Calculated properties

Formula	Space group	Theory	Remark	Formation energy per atom [eV atom⁻¹]
Ru$_4$TiO$_8$	No. 12	OFR2	doubtful: it includes the strain energy of another functional's geometry	-1.3
Zn4SSeTe2	Cm	DFT (PBEsol)	-	-0.5
Y2Se3	P-3m1	DFT (LDA)	-	-1.8
MgLaPd$_2$Ge$_2$	No. 164	DFT (PBEsol)	-	-0.8
RbKAuAs	P21/m	optB88-vdW	-	-0.6
Hg$_3$PtSn$_8$	No. 221	hybrid DFT (HSE06)	-	0.0
Ti$_3$TaGe$_2$	No. 164	DFT (r2SCAN)	-	-0.5
B19 MoRh	Pmma	RPA@r2SCAN	doubtful: it includes the strain energy of another functional's geometry	-0.2
MgTiN$_2$	No. 59	DFT (r2SCAN)	-	-1.3
ordered Mg$_{0.4}$Cd$_{0.2}$Zn$_{0.4}$S	No. 119	MS-PBEl	-	-1.0
BaLi$_2$Te$_2$	No. 139	DFT (r2SCAN)	-	-1.5
Hf$_8$Pd	No. 139	BLYP	doubtful: it includes the strain energy of another functional's geometry	-0.1
Sc$_2$InS	No. 166	PET-OMat-S (machine-learned potential)	-	-1.2
VAg2	P6/mmm	hybrid DFT (HSE06)	not the ground state; doubtful: it includes the strain energy of another functional's geometry	0.5
ordered In$_{0.4}$Ga$_{0.4}$Al$_{0.2}$P	No. 44	PET-OMAD-S+D3(BJ) (machine-learned potential)	-	-0.3
ZrGe	P63/mmc	OFR2	-	-0.7
CaLaPdCu	Amm2	DFT (r2SCAN)	-	-0.5
Ni2AuGa	Fm-3m	hybrid DFT (HSE06)	-	-0.2
ordered CsBa$_{0.75}$Sr$_{0.25}$Bi	No. 121	DFT (PBEsol)	-	-0.7
Ag$_2$BaGeCl$_6$	No. 146	DFT (LDA)	doubtful: it includes the strain energy of another functional's geometry	-1.3
TaWRu	Amm2	SevenNet-0 (machine-learned potential)	-	-0.2
GaAl$_5$PAs$_5$	No. 156	DFT (LDA)	-	-0.5
ordered In$_{0.4}$Ga$_{0.6}$As	No. 119	DFT (r2SCAN)	-	-0.4
BeCdZn$_2$S$_4$	No. 160	r2SCAN+D3(BJ)-ATM+SOC	-	-1.0